We ran MACE-MPA-0 (machine-learned potential) on Mn3Cu3Sn2 [P-6m2] (1/1 superlattice) and found that its ΔHf is 0.1 eV/atom.

When a 2D sheet of ordered In0.5Ga0.5Se (bilayer, one layer rotated by 180°, Se at the hollow site) is calculated with HSE06 (remark: doubtful: it includes the strain energy of another functional's geometry), the interlayer binding energy Eb of the two sheets is -0.055 J m⁻².

We ran PBE on a 2D sheet of GeBrI (2L, parallel, top-layer I over bottom-layer Ge) (remark: doubtful) and found that its E_vac − E_VBM is 6.4 eV.

When La2Pt4AlGeSi2 [P21/m] (2/2 superlattice) is calculated with MACE-MPA-0 (machine-learned potential), the cell volume per atom is 19 Å^3/atom.

We ran PBEsol on Cu2InSb [Pmn21] and found that its cell volume per atom is 18 Å^3/atom.

When a 2D sheet of ordered In0.5Ga0.5Te is calculated with HSE06@PBE, the computed energy band gap is 2.0 eV.

When a 2D sheet of GST124 (bilayer, 0° twist, Te atop Te) is calculated with LDA (remark: doubtful), the work function φ is 4.4 eV.

When a 2D sheet of bismuth(III) telluride (2L, parallel, top-layer Te over bottom-layer Bi) is calculated with RPBE+D3, the E_vac − E_VBM is 4.3 eV.

We ran SevenNet-l3i5 (machine-learned potential) on LaScAl2O6 [P4/mmm] (1/1 superlattice) and found that its ΔHf is -3.1 eV/atom.

When a 2D sheet of HfSSe (bilayer, 0° twist, S atop S) is calculated with PBE+D3(BJ), the interlayer binding energy Eb of the two sheets is 0.391 J m⁻².

When Mg2AuAgZn2 [P-6m2] is calculated with MACE-MPA-0 (machine-learned potential), the ΔHf is -0.3 eV/atom.

When PbSiSnGe [Pm] (1/1 superlattice) is calculated with PBEsol, the computed energy band gap is 0.0 eV.